First-principles data

LiAuO (space group Cmme, #67), V_{Li}[0] center, cell size N_atoms = 24 | PBEsol | average outward relaxation of the first-neighbor shell around the defect 0.040 Å | maximum host-atom displacement 0.398 Å
CdZnSeTe (space group R3m, #160), Zn_{Te}[0] center, cell size N_atoms = 28 | PBE | average outward relaxation of the first-neighbor shell around the defect -0.022 Å | maximum host-atom displacement 0.189 Å